Calculated properties

Within HSE06+D3, O6 Se2 Zr1 (P3̄m1) (under biaxial strain of -3% in the (0001) plane) (remark: doubtful: it relaxed to a cell whose proportions differ from the given one's by over 8%) is found to have a theoretical smallest valence-to-conduction band gap at the same k-point of 5.623 eV, a strain energy per atom of 17.54 meV atom⁻¹ and an average in-plane normal stress (+ tensile, − compressive) of -5.299 GPa.
CdZn6Se7 (R3m) was studied in PET-OMat-S (machine-learned potential), where its formation energy from the elements equals -0.69 eV atom⁻¹.